DFT results

Within PBE+D3(BJ), SeS2 (C2) is found to have a lattice constant a of 7.553 Å, a lattice constant b of 4.030 Å, a lattice constant c of 4.668 Å, a density of 3.345 g/cm³, a mean distance to the nearest neighbour of 2.141 Å and a mean distance from Se to its 2 nearest neighbours of 2.269 Å.
Bi3SbTe6 (Cm) was studied in PBE+D3(BJ), where its lattice constant a equals 20.24 Å, its lattice constant b equals 4.348 Å, its lattice constant c equals 7.540 Å, its density equals 7.637 g/cm³, its mean distance to the nearest neighbour equals 3.064 Å and its β of the conventional cell equals 97.09 °.
Al substituting for Si in orthorhombic PtSi (Pnma) (12.5% Al) was studied in GGA-PBEsol, where its lattice constant a equals 5.562 Å, its lattice constant b equals 3.606 Å, its lattice constant c equals 5.954 Å, its mean distance from the doped site to its 8 nearest neighbours equals 2.633 Å and its change in volume per atom equals 0.224 %.
Within GGA-PBE, a chlorine-on-selenium substitution (Cl_Se) in AgTlSe (Pnma) (1 in every 8 substituted) is found to have a lattice constant a of 8.412 Å, a lattice constant b of 4.727 Å, a lattice constant c of 7.784 Å, a mean distance from the doped site to its 3 nearest neighbours of 3.058 Å and a change in volume per atom of 1.577 %.
YScAl2O6 (R3) was studied in DFT-LDA, where its lattice constant a equals 5.142 Å and its lattice constant c equals 13.41 Å.
ordered Ta0.25Nb0.75As0.5Sb0.5 (Pmm2) was studied in r²SCAN, where its lattice constant a equals 3.570 Å, its lattice constant b equals 3.575 Å and its lattice constant c equals 12.18 Å.
RuPt (P-6m2) was studied in r²SCAN, where its lattice constant a equals 2.759 Å, its lattice constant c equals 4.391 Å, its density equals 16.98 g/cm³, its mean distance to the nearest neighbour equals 2.712 Å and its shortest distance between two atoms equals 2.712 Å.
ordered Zr0.5Ti0.5N (R-3m) was studied in GGA-PBE, where its lattice constant a equals 3.138 Å, its lattice constant c equals 15.30 Å, its density equals 6.382 g/cm³, its mean distance to the nearest neighbour equals 2.193 Å and its shortest distance between two atoms equals 2.169 Å.
A tin-on-gallium substitution (Sn_Ga) (site 2 of 2) in ordered Ga0.75Al0.25As (P-4m2) (16.7% Sn-doped, under +1% (001) epitaxial strain) was studied in GGA-PBEsol, where its lattice constant a equals 4.066 Å, its mean distance from the doped site to its 4 nearest neighbours equals 2.648 Å and its change in volume per atom equals 2.689 %.
Within PBE+D3(BJ), As substituting for S (site 3 of 4) in Sn2S2SeTe (P3m1) (1 in 12) is found to have a lattice constant a of 3.794 Å, a lattice constant c of 24.16 Å, a mean distance from the doped site to its 3 nearest neighbours of 2.693 Å and a change in volume per atom of -0.057 %.
A titanium-on-indium substitution (Ti_In) in InSb (Cmc21) (12.5% Ti-doped, under +3.6% (11-20) epitaxial strain) was studied in GGA-PBE, where its lattice constant a equals 4.532 Å, its lattice constant b equals 8.365 Å, its lattice constant c equals 7.946 Å, its mean distance from the doped site to its 4 nearest neighbours equals 2.789 Å and its change in volume per atom equals -1.335 %.
Within r²SCAN, TiGa3 (Pm-3m) is found to have a lattice constant a of 3.951 Å.